Simulation summary

r²SCAN gives an In atom (bonded to 5 O at 2.05 to 2.32 Å) in amorphous mixed oxide of indium, gallium and zinc in the atomic proportions 3:1:2 (pristine structure from quench run 1) (remark: such values missed their lab check, which had only other elements; a learned potential made the glass) a ¹¹⁵In quadrupole coupling C_Q (eQV_zz/h) of -429 MHz and a quadrupolar asymmetry parameter ηQ of 0.34.
LAK on r²SCAN geometries predicts that an In atom (bonded to 5 O; to 6 O without the defect; 2.35 Å from the defect) at an O vacancy (charge +2; the missing O was bonded to 2 In and 1 Ga; nearest metals In at 2.1 Å, In at 2.4 Å, Ga at 2.6 Å, Ga at 3.6 Å and In at 3.7 Å) in amorphous InGaO_x (In/Ga = 1/1) (remark: such values missed their lab check, which had only other elements; a learned potential made the glass; includes a lasting rearrangement of the glass) has a ¹¹⁵In quadrupole coupling C_Q (eQV_zz/h) of 206 MHz.
HSE06 on r²SCAN geometries predicts that an In atom (bonded to 6 O at 2.06 to 2.53 Å) in am-In₂O₃ (pristine structure from quench run 4) (remark: such values missed their lab check, which had only other elements; a learned potential made the glass) has a ¹¹⁵In quadrupole coupling C_Q (eQV_zz/h) of 238 MHz.
LAK on r²SCAN geometries gives an In atom (bonded to 5 O at 2.07 to 2.49 Å) in low-density non-crystalline InGaZnO₄ (mass density 5.53 g/cm³) (pristine structure from quench run 7) (remark: such values missed their lab check, which had only other elements; a learned potential made the glass) a ¹¹⁵In quadrupole coupling C_Q (eQV_zz/h) of 149 MHz.